First-principles data

compound, space group, system, theory, result
antifluorite PtK2Cl6, -, "neutral missing Pt atom, supercell size: 36 atoms, reference: pure elements", PBEsol, energy of formation 7.10 eV
ZrHf, "R-3m, no. 166", "(10-10) surface plane, 6.3 Å thick", PBEsol, average nearest-neighbour interatomic distance 2.963 Å; film thickness measured between the outermost atomic centers 5.112 Å; minimum interatomic distance 2.923 Å
Ga3AlO6, R3, -, SevenNet-0 (machine-learned potential), formation enthalpy -2.15 eV per atom
HfSiC2, P63mc, -, PBEsol, unit cell dimension a 3.345 Å; lattice constant c 10.72 Å; calculated density 7.375 g cm⁻³; average nearest-neighbour interatomic distance 1.945 Å; minimum interatomic distance 1.852 Å